First-principles data

We ran r2SCAN+D3(BJ) on ordered Ga0.625Al0.375Te0.125Se0.875 (P3m1) (biaxial ε∥ = -2.25%, (0001) plane) and found that its hole mass (harmonic mean over directions) is 0.267 m_e, its energy relative to the unstrained cell is 10.53 meV/atom and its mean in-plane stress, positive in tension is -2.978 GPa. When N2O (Pnma) (sheared by +3.38% between the [001] and [100] axes) is calculated with GLLB-SC (remark: doubtful), the hole mass (harmonic mean over directions) is 4.725 m_e.